formula & case & functional & remark & result \\
\hline
low-density amorphous InGaZnO4 (4.75 g/cm³) & Zn atom (bonded to 4 O; 2.93 Å from the defect) at interstitial H (charge -1; as H on metal; nearest metals Zn at 1.7 Å, In at 1.8 Å, Zn at 2.9 Å, In at 3.2 Å and Ga at 3.3 Å) & r²SCAN & such values missed their lab check; a learned potential made the glass; usually not the lowest form at this charge & electric quadrupole interaction constant C_Q(⁶⁷Zn) 32.9 MHz; EFG asymmetry parameter η 0.64 \\
a-In–Ga–Zn–O with cation ratio In:Ga:Zn = 2:1:1 & Zn atom (bonded to 3 O; 3.81 Å from the defect) at an O vacancy (charge 0; the missing O was bonded to 3 In and 1 Zn; nearest metals Zn at 1.7 Å, In at 1.8 Å, In at 2.2 Å, In at 2.6 Å and Zn at 3.5 Å) & HSE06 on r2SCAN geometries & such values missed their lab check; a learned potential made the glass & electric quadrupole interaction constant C_Q(⁶⁷Zn) 57.5 MHz \\